crystal & space group & case & theory & remark & result \\
\hline
sublimation 1/2 Mn2(C4H14NSi2)4(s) → MnC8H28N2Si4(g) (C4H14NSi2 has SMILES C[SiH](C)[N-][SiH](C)C) & - & molecular solid, space group: P1̄, formula units per primitive cell: 1 & rev-vdW-DF2 & this method missed its lab check on differences between like compounds; the crystal's bond lengths may be wrong, to judge by measurements & ΔZPE of sublimation -4.9 kJ/mol \\
AbC AcB-stacked ZrSSe on SnSe₂, with ZrSSe ordered S-Zr-Se from the bottom & - & stacking written from the bottom layer up, anion sites capitalized, lattice mismatch fully accommodated by strain & rev-vdW-DF2 & not checked against measurements & electrostatic potential step Δφ across the slab (vacuum above minus below) -89.7 mV; in-plane rigid-layer mode frequency 12.4 1/cm; rigid-layer breathing mode frequency 30.0 1/cm \\
Cu substituting for Co at the coincidence interface of Si-terminated CoSi2(111) with N-terminated wurtzite AlN(000-1) & - & solute coverage 1 atom per 1.10 nm², 9:13 coincidence cell, 13.9° rotation, AlN strained 0.7% and 0.7% & r2SCAN & not checked against measurements; an idealized interface, with no sites tried inside the AlN; the conductor would break within itself first & free-surface segregation energy from a substitutional site in bulk CoSi₂ (negative if bound), solute on the CoSi₂ fracture surface -0.58 eV \\
hydroxylated monoclinic HfO2(-111), with 2.3 terminal OH and 2.3 bridging OH per nm² & - & recoil ejection of O from the surface, kick along the outward normal to the O atom, which has 3 O-Hf bonds to the surface and lies 1.75 Å below the highest atom, 1.31 nm² cell at 0 K, one trajectory after a recoil of 10.97 eV & r2SCAN molecular dynamics & - & atomic-sphere magnetic moment of the O at t = 54.88 fs 1.24 μB; atomic-sphere magnetic moment of the O at t = 66.88 fs 1.29 μB \\
aluminum nitride (AlN) & - & Tc_Al, charge -2, spin 2, about Cs symmetry, nucleus: N with 4 Al at 1.87 to 1.91 Å, 3.4 Å from the atom with the most spin, mean of 2 alike & PBEsol on HSE06 geometries & - & isotropic ¹⁴N hfcc 2.94 MHz; ¹⁴N anisotropic hyperfine constant b (A∥ = a + 2b) 0.37 MHz; quadrupolar coupling constant C_Q for nitrogen-14 -0.08 MHz; integrated spin magnetization in the atom's Voronoi volume 0.035 electrons \\
V_O with added N near the a-SiO₂/a-InGaZnO₄ interface & - & d_int = 1.2 Å (in a-InGaZnO₄, from interface #2) & TASK & one site in one model; the glass itself may hold the carrier; the defect moves or rebonds away from this site; an unsure charge correction; the same calculation in HSE06 missed its lab check & E(+4/-1) − E_V, with E_V of amorphous InGaZnO₄ 0.64 eV \\
surface reaction Mo(NH)(CO)₃(ads) → Mo(CO)₃(ads) + NH(ads) on Mo/N-terminated β-Mo₂N(001) & - & - & harmonic transition-state theory on rev-vdW-DF2 & this method missed its lab check on barriers; a ligand is bound by another atom than usual & 300 °C reverse rate constant per site at unit coverages, log10(k/s⁻¹) 8.9 \\
α-cristobalite SiO₂(101) at a single-silanol coverage of 4.9 groups/nm² & - & etch step (*O)3SiF + HCl(g) + NH3(g) → (*O)2SiClF + *OH + NH3(g) (HCl breaking the Si-O back bond, with NH3 as the proton's relay), cell area 1.63 nm² & HSE06-D3(BJ)//r2SCAN+rVV10 with a ωB97M-V cluster correction & r2SCAN+rVV10 missed its lab check on barriers; a higher saddle may lie on the way; the product is barely a minimum; the saddle covers only a later part of the step; the saddle covers only part of the step & backward activation energy E_a,b (adsorbed products as reference) 0.03 eV \\
hydroxylated α-Al2O3(0001), with 15.3 bridging OH per nm² & - & reaction O-H* + O-Hf(OH)3* → (O)2Hf(OH)2* + H2O (condensation; following O-H* + HfCl4 → O-HfCl3* + HCl and then O-HfCl3* + H2O → O-HfCl2(OH)* + HCl and then O-HfCl2(OH)* + H2O → O-HfCl(OH)2* + HCl and then O-HfCl(OH)2* + H2O → O-Hf(OH)3* + HCl; the grafted Hf is bonded to one O and two OH of the surface), 1.37 nm² cell & RPBE//r2SCAN+rVV10 & not checked against measurements; the path ends above the lowest product, and the step's own rise may be far lower & overall reaction barrier, maximum energy rise from any state to a subsequent state, including product desorption 1.11 eV \\
gaseous MnCp(CO)(NCMe)⁺ & - & sextet, cation of: (acetonitrile)(carbonyl)(cyclopentadienyl)manganese & PBE0-D3(BJ)//ωB97X-D3(BJ) & a ground state's spin is unsure & electronic energy difference E(quartet) − E(sextet) 0.22 eV \\
reaction Ir(Cp)* + O* → Ir(cyclo[CCHCHCHCH])* + OH* on Ir(100) & - & - & RPBE//rev-vdW-DF2 & - & E_a relative to separately adsorbed reactants 1.82 eV \\
Al-doped GaN (P63mc, 6.25% of Ga sites substituted, 2.7×10²¹ cm⁻³) & - & periodic charge-neutral doping, pristine r2SCAN lattice constants, SOC not included & LAK on r2SCAN geometries & not checked against measurements & zone-folding-corrected conduction-band group velocity relative to the undoped band's, at the Fermi level that one electron per dopant would give 0.99; unfolded conduction band (CB) weight at the Fermi level for an electron density equal to the dopant density 99 %; Al character of the CB (at E_F for 1 e⁻ per dopant) 0.8 %; percentage contribution of the replaced atom to the undoped conduction band, at the level it would fill to if each dopant gave one electron 2.3 % \\
hexagonal La2O3 & P-3m1 & F on O's site, on the O site with 6 La neighbours at a mean 2.73 Å, net spin 0 μB at charge +1 and 1 μB at charge 0 & HSE06 & from an extrapolated curve; such barriers missed their lab check, and real ones can be far lower & classical thermal barrier for electron capture from the 1D configuration-coordinate model, starting charge state +1 0.11 eV; ΔE_b for e⁻ capture (Marcus), initial charge state +1 0.13 eV \\
beta-Si₃N₄ (0001) surface, 6.0 NH₂/nm² + 6.0 NH/nm² & - & reaction N-Zr(NEtMe)3* + NH3 → N-Zr(NH2)(NEtMe)2* + HNEtMe (co-reactant's ligand exchange; following N-H* + Zr(NEtMe)4 → N-Zr(NEtMe)3* + HNEtMe; the grafted Zr is bonded to one NH and one NH2 of the surface), 1.50 nm² supercell & ωB97M-V//r2SCAN+rVV10 & r2SCAN+rVV10 missed its lab check on barriers & surface reaction barrier from the adsorbed reactant, E_act 1.05 eV; ΔE‡ measured from the infinitely separated reactants 0.43 eV; energy barrier of the reverse surface reaction, from adsorbed products 0.39 eV \\
cubic ZnS (F-43m) with In on 1.56% of the Zn sites (4.0×10²⁰ cm⁻³) & - & periodic array of neutral dopants, at the undoped r2SCAN lattice, site symmetry -43m & r2SCAN & not checked against measurements & mean radius R_1 of the first coordination shell of In 2.597 Å; displacement Δr of In relative to the host lattice site 0.00 Å; magnetic moment per dopant atom 0.93 μB; ⟨d_NN⟩ of the replaced atom in the pure host 2.334 Å \\
bixbyite In2O3 & Ia-3 & As on O's site, charge +2, spin 1/2, about C1 symmetry, nucleus: In with 6 O at 2.10 to 2.24 Å, 3.27 Å from the atom with the most spin & r2SCAN on HSE06 geometries & this charge is never the stable one & indium-115 quadrupole coupling constant eQV_zz/h 165 MHz; integrated spin magnetization in the atom's Voronoi volume 0.002 electrons \\